LuVO3 perovskite / r2SCAN+U / crystallographic density D_x: 8.31 g/cc / signed distance to the hull of all other phases (positive above): -21 meV/atom
BaCaV2O7 [Pnma] / r2SCAN+U / magnetization M: 0.00 Bohr magnetons per atom
Na2Cu5Si4O14 [P-1] / r2SCAN+U / phonon mean free path at 50% cumulative lattice thermal conductivity at 300 K (BTE, r2SCAN+U): 41.9 nm / r2SCAN+U BTE 4ph share of heat-carrying phonon scattering at T = 300 K: 11.9 % / fraction of bulk lattice thermal conductivity retained at a grain size of 50 nm (300 K, r2SCAN+U): 57.6 %
CdBeGe2N4 [I-4] / r2SCAN / E_f: -0.30 eV atom⁻¹